## FeGe2Y (space group Pnma, no. 62)
DFT (r2SCAN) results
electrons per atom (filled shells, Ge 4p): 3.0
band centre from the Fermi level (filled shells, Ge 4p): -3.71 eV

## Ca2P2Zn (space group P6_3/mmc, no. 194)
DFT (r2SCAN) results
electrons per atom (filled shells, Zn 3d): 10
band centre from the valence band top (filled shells, Zn 3d): -7.94 eV
electrons per atom (filled shells, P 3p): 4.9
band centre from the valence band top (filled shells, P 3p): -1.91 eV

## Ge5TiU3 (space group P6_3/mcm, no. 193)
DFT (r2SCAN) results
electrons per atom (filled shells, U 6d): 2.9
band centre from the Fermi level (filled shells, U 6d): -3.21 eV
electrons per atom (filled shells, U 5f): 2.9
band centre from the Fermi level (filled shells, U 5f): -0.76 eV
electrons per atom (filled shells, Ti 3d): 2.9
band centre from the Fermi level (filled shells, Ti 3d): -1.62 eV

## Ag4Ca3Ga4 (space group Immm, no. 71)
DFT (r2SCAN) results
electrons per atom (filled shells, Ag 4d): 9.8
band centre from the Fermi level (filled shells, Ag 4d): -5.18 eV
electrons per atom (filled shells, Ga 4s): 1.5
band centre from the Fermi level (filled shells, Ga 4s): -6.28 eV
electrons per atom (filled shells, Ga 4p): 2.8
band centre from the Fermi level (filled shells, Ga 4p): -2.17 eV

## Ga3PdZr3 (space group C2/m, no. 12)
DFT (r2SCAN) results
electrons per atom (filled shells, Zr 4d): 2.9
band centre from the Fermi level (filled shells, Zr 4d): -1.66 eV
electrons per atom (filled shells, Pd 4d): 9.2
band centre from the Fermi level (filled shells, Pd 4d): -3.72 eV
electrons per atom (filled shells, Ga 4s): 1.1
band centre from the Fermi level (filled shells, Ga 4s): -6.69 eV

## Ba2Bi3 (space group Immm)
r2SCAN+rVV10 results
electrons per atom (filled shells, Ba 5p): 6.0
band centre from the Fermi level (filled shells, Ba 5p): -13.89 eV
electrons per atom (filled shells, Bi 6s): 1.9
band centre from the Fermi level (filled shells, Bi 6s): -10.47 eV
electrons per atom (filled shells, Bi 6p): 4.0
band centre from the Fermi level (filled shells, Bi 6p): -1.98 eV

## PtY5Zn4 (space group P4/mmm, no. 123)
DFT (r2SCAN) results
electrons per atom (filled shells, Y 4d): 2.4
band centre from the Fermi level (filled shells, Y 4d): -1.97 eV
electrons per atom (filled shells, Pt 5d): 9.0
band centre from the Fermi level (filled shells, Pt 5d): -3.47 eV
electrons per atom (filled shells, Zn 3d): 9.9
band centre from the Fermi level (filled shells, Zn 3d): -7.22 eV

## C15H15F2NO3 (space group P-1)
r2SCAN+rVV10 results
electrons per atom (filled shells, C 2p): 2.7
band centre from the valence band top (filled shells, C 2p): -5.41 eV
electrons per atom (filled shells, H 1s): 0.7
band centre from the valence band top (filled shells, H 1s): -5.63 eV
electrons per atom (filled shells, O 2p): 4.4
band centre from the valence band top (filled shells, O 2p): -4.05 eV

## Au2Co3Ga8 (space group Cmmm, no. 65)
DFT (r2SCAN) results
electrons per atom (filled shells, Ga 4p): 2.2
band centre from the Fermi level (filled shells, Ga 4p): -4.16 eV

## C14H20Cl2N4O4 (space group P-1, no. 2)
r2SCAN+rVV10 results
electrons per atom (filled shells, C 2p): 2.7
band centre from the valence band top (filled shells, C 2p): -5.23 eV
electrons per atom (filled shells, H 1s): 0.6
band centre from the valence band top (filled shells, H 1s): -5.57 eV
electrons per atom (filled shells, O 2p): 4.6
band centre from the valence band top (filled shells, O 2p): -3.95 eV

## BRuV (space group P-62m, no. 189)
DFT (r2SCAN) results
electrons per atom (filled shells, V 3d): 3.8
band centre from the Fermi level (filled shells, V 3d): -2.75 eV
electrons per atom (filled shells, Ru 4d): 7.2
band centre from the Fermi level (filled shells, Ru 4d): -4.04 eV
electrons per atom (filled shells, B 2p): 2.6
band centre from the Fermi level (filled shells, B 2p): -4.41 eV

## Ti5Fe4Sb4 (space group R3m)
DFT (r2SCAN) results
electrons per atom (filled shells, Sb 5p): 3.8
band centre from the Fermi level (filled shells, Sb 5p): -4.09 eV

## TlSb3F18 (space group P-3)
r2SCAN+rVV10 results
electrons per atom (filled shells, Sb 5p): 0.8
band centre from the valence band top (filled shells, Sb 5p): -3.47 eV
electrons per atom (filled shells, F 2p): 5.6
band centre from the valence band top (filled shells, F 2p): -1.54 eV

## Er2FeGa8 (space group P4/mmm)
DFT (r2SCAN) results
electrons per atom (filled shells, Ga 4p): 2.0
band centre from the Fermi level (filled shells, Ga 4p): -3.60 eV

## La4N2S3 (space group C2/m, no. 12)
r2SCAN+rVV10 results
electrons per atom (filled shells, La 5d): 1.7
band centre from the valence band top (filled shells, La 5d): -2.39 eV
electrons per atom (filled shells, La 4f): 0.2
band centre from the valence band top (filled shells, La 4f): -1.05 eV
electrons per atom (filled shells, N 2p): 3.8
band centre from the valence band top (filled shells, N 2p): -0.86 eV

## N2PuSr (space group R-3m, no. 166)
DFT (r2SCAN) results
electrons per atom (filled shells, Pu 6d): 1.7
band centre from the valence band top (filled shells, Pu 6d): -2.77 eV
electrons per atom (filled shells, Pu 5f): 5.0
band centre from the valence band top (filled shells, Pu 5f): -1.23 eV
electrons per atom (filled shells, N 2p): 4.1
band centre from the valence band top (filled shells, N 2p): -2.42 eV